Computed values

Crystal & Case & Functional & Remark & Result \\
\hline
(100) silicon with a 2×1 dimer reconstruction and every dimer atom singly F-terminated & etch step (*O)(*Si)(*SiF)SiF + F2(g) → (*O)(*Si)SiF2 + *SiF2 (F2 breaking the Si-Si dimer bond; O inserted in one of its back bonds), 1.18 nm² cell & r²SCAN+rVV10 & - & outward dipole difference per cell, μ_final − μ_initial, between the surfaces after and before the step, with any gaseous product desorbed 0.00 e Å \\
α-cristobalite SiO2(101) with 4.9 NH2 per nm² & etch step (*O)3SiF + HF(g) → (*O)2SiF2 + *OH (HF breaking the Si-O back bond), 1.63 nm² cell & r²SCAN+rVV10 & the surface is metastable, as it has a lower form & Δμ⊥ per cell (initial surface → adsorbed products, outward positive) 0.00 e Å \\
bare monoclinic HfO2(-111) & reaction TaCl5 → TaCl4* + Cl* (dissociative adsorption), 1.31 nm² cell & r²SCAN+rVV10 & - & change in the supercell dipole normal to the surface (positive outward), products adsorbed vs. before the step -0.62 e Å \\
β-Si3N4(0001) with 6.0 NH2 and 6.0 NH per nm² & etch step (*N)SiF3 + FNO(g) → *N(NO) + SiF4(g) (FNO breaking the last Si-N back bond; once the site has reacted with 2 HF), 1.50 nm² cell & r²SCAN+rVV10 & - & outward dipole difference per cell, μ_final − μ_initial, between the surfaces after and before the step, with any gaseous product desorbed 0.00 e Å \\